DFT results

La1 Si8 Sr3 in R32, gallium dopant on a silicon site (site 1 of 2), 1 out of 16 by DFT (PBE) → ΔE_sub -0.2 eV
N2 Nb1 V1 in P-6, neutral niobium monovacancy (site 1 of 3), supercell size: 36 atoms by r2SCAN+D3(BJ)-ATM → DOS near E_F (about ±0.4 eV) 0.203 states/eV per atom
(10-10)-oriented ordered Hg0.5Zn0.5Se surface in P63mc, 3.6 Å thick film by hybrid DFT (HSE06) → theoretical smallest valence-to-conduction band gap at the same k-point 1.866 eV
Pt1 Se1 Te1 in Cm by DFT-LDA → DOS near E_F (about ±0.4 eV) 0.361 states/eV per atom
(110)-oriented α-thorium orthosilicate surface, 10.1 Å thick film by DFT (PBEsol) → conduction band minimum below the vacuum level 2.8 eV
In4AlSb5 in R3m by PET-OMat-S (machine-learned potential) → formation enthalpy -0.1 eV atom⁻¹
ZrHfO4 in I-4m2, (100) surface, 4.0 Å film by HSE06@PBE → theoretical smallest valence-to-conduction band gap at the same k-point 6.559 eV
S1 Sb4 Se3 Te2 in Pm by PET-MAD-S 1.6+D3(BJ) (machine-learned potential) → bulk modulus K 33 GPa